| Formula | Symmetry | System | Method | (0/-1) thermodynamic transition level above the valence band edge [eV] | (0/-1) thermodynamic transition level below the conduction band edge [eV] |
|---|---|---|---|---|---|
| diamond cubic Si | Fd3̄m, No. 227 | nickel at an interstitial site next to substitutional boron, net spin 1 μB at charge 0 and 0 μB at charge -1 | DD-r2SCAN | 0.35 | 0.80 |